At the PBEsol level, Mg2Co3Ni3C2 (No. 115) shows a mean density of states in a window of roughly ±0.2 eV centred on E_F of 0.587 states/eV per atom.
According to PBE, ζ′-Ag2Ga (-0.5% equibiaxial strain in (0001)) has an E_strain of 0.596 meV/atom and an average in-plane stress (tensile positive) of -0.891 GPa.
At the HSE06 level, LaGdCuO4 (No. 107) shows a magnetic moment of 1.0 μ_B/atom.
According to PET-OMat-S (machine-learned potential), PtCu3Sn4 (No. 10) has a bulk modulus B of 85 GPa.